{"formula": "ordered PbS0.2Te0.8", "sg": "I4/mmm", "xc": "DFT-PBEsol", "lattice parameter a [angstrom]": 4.495, "unit-cell edge length c [angstrom]": 31.66, "density [g/cm³]": 8.194, "avg. NN distance rNN [angstrom]": 3.101, "shortest Pb–X distance (X in the first shell) [angstrom]": 2.931, "maximum distance from Pb to its first-shell neighbors [angstrom]": 3.302}
{"formula": "MoSTe", "sg": "P3m1", "case": "-2% equibiaxial strain in (0001)", "xc": "rVV10", "lattice parameter a [angstrom]": 3.333, "unit-cell edge length c [angstrom]": 26.93, "density [g/cm³]": 6.552, "avg. NN distance rNN [angstrom]": 2.570, "shortest Mo–X distance (X in the first shell) [angstrom]": 2.443, "maximum distance from Mo to its first-shell neighbors [angstrom]": 2.744}
{"formula": "ordered Hf0.25Ti0.75O2", "sg": "Cm", "case": "pressure: 20 GPa", "xc": "DFT-PBE", "lattice parameter a [angstrom]": 12.29, "unit-cell parameter b [angstrom]": 3.672, "unit-cell edge length c [angstrom]": 8.186, "density [g/cm³]": 5.526, "avg. NN distance rNN [angstrom]": 1.823, "shortest Hf–X distance (X in the first shell) [angstrom]": 1.894}
{"formula": "MnHfO3", "sg": "R3c", "case": "-0.75% equibiaxial strain in (0001)", "xc": "DFT-PBE", "lattice parameter a [angstrom]": 5.343, "unit-cell edge length c [angstrom]": 14.58, "density [g/cm³]": 7.776, "avg. NN distance rNN [angstrom]": 2.057, "shortest Hf–X distance (X in the first shell) [angstrom]": 2.050, "maximum distance from Hf to its first-shell neighbors [angstrom]": 2.149}